Task: estimate the SevenNet-0 (machine-learned potential) result for orthorhombic HfZrW$_{2}$Cr$_{2}$ in Imm2 ([010] axis strained uniaxially by +0.8%).
Answer: volume 16.9 Å³ per atom

Q: What does r2SCAN meta-GGA give for BaSrZr2O6 in Cmcm?
A: The mean electron mass is 0.60 electron masses.

Q: What does GGA-PBEsol give for tetragonal Co$_{2}$NiSi$_{6}$ in I4/mmm?
A: The energy of formation is -0.57 eV per atom.

Q: What does GGA-PBEsol give for CsAgF2 in P4/mmm?
A: The volume is 20.7 Å³ per atom.